DFT results

Q: What does GGA-PBEsol give for NaLi3Te2 (P-4m2)?
A: The ε(0) is 8.9.

Task: estimate the r²SCAN result for trigonal Cs6OPo2 (P-3m1).
Answer: ε(0) 10.3

Q: What does GGA-PBEsol give for BaTiP2O8 (P-3m1)?
A: The ε(0) is 17.5.

Q: What does r²SCAN give for orthorhombic Mg2CdSe3 (Immm)?
A: The ε(0) is 23.1.

Q: What does SOGGA11 give for orthorhombic SnGeC2 (Cmmm)?
A: The ε(0) is 12.8.

Q: What does GGA-PBEsol give for rhombohedral TlCdAs3O6 (R3)?
A: The ε(0) is 9.8.

Task: estimate the r²SCAN result for monoclinic Ga2Au2SSe3 (C2) (remark: doubtful: this method may have relaxed the cell to another structure than the given one).
Answer: ε(0) 11.4

Task: estimate the GGA-PBEsol result for monoclinic CdCa4SrTe6 (C2/m).
Answer: ε(0) 18.4

Q: What does r²SCAN give for Cs2ZnO2 (Ibam)?
A: The ε(0) is 13.7.

Q: What does r²SCAN give for tetragonal ZrZnCu2Se4 (I-42m) (+1.5% shear strain between [001] and [100]) (remark: doubtful)?
A: The ε(0) is 11.9.

Q: What does r²SCAN+D4 give for rhombohedral CaSrNCl (R3m)?
A: The ε(0) is 12.9.

Task: estimate the LDA result for orthorhombic RbCN (Pmmn) (on the lattice of KCN).
Answer: ε(0) 3.8